crystal & symmetry & functional & result \\
\hline
ScRhPtAl & F$\bar{4}$3m, cubic & r2SCAN & reflectance (450 nm) 36 %; reflectance (550 nm) 35 %; reflectance (633 nm) 51 %; reflectance (650 nm) 54 % \\
Ag$_{2}$CdSnBr$_{6}$ & R3, rhombohedral & r2SCAN+rVV10 & calculated least direct gap 2.67 eV; calculated band gap with spin-orbit coupling 2.30 eV \\
La$_{2}$Cu$_{3}$Si$_{5}$ & Ibam, orthorhombic & r2SCAN & formation energy -0.50 eV per atom \\
ScHfPdAu & F-43m & r2SCAN & interband ε2 (0.5 eV) 62; interband ε2 (0.75 eV) 31; interband ε2 (1 eV) 13; interband ε2 (1.25 eV) 8.5; interband ε2 (1.5 eV) 8.0; interband ε2 (2 eV) 6.5 \\
Sr3Fe2O5Br2 & I4/mmm & r2SCAN & mean spins with what they induce (Fe) 4.61 μB \\
Ca2CuTeO6 & P21/c, No. 14 & r2SCAN & calculated band gap 0.81 eV \\
Mg$_{3}$(PO$_{4}$)$_{2}$·8H$_{2}$O & C2/m, monoclinic & r2SCAN+rVV10 & elastic constant (C44) 29.3 GPa; elastic constant (C55) 54.4 GPa; elastic constant (C66) 20.8 GPa; elastic constant (C15) 14.8 GPa; elastic constant (C25) -2.7 GPa; elastic constant (C35) 5.9 GPa \\
MgMnO(AsO$_{4}$) & P2$_{1}$2$_{1}$2$_{1}$, orthorhombic & r2SCAN+U & effective density of valence states at 300 K 2.7e+19 per cm³; distance to the next valence band of its spin 0.19 eV; distance to the valence top of the other spin 1.25 eV \\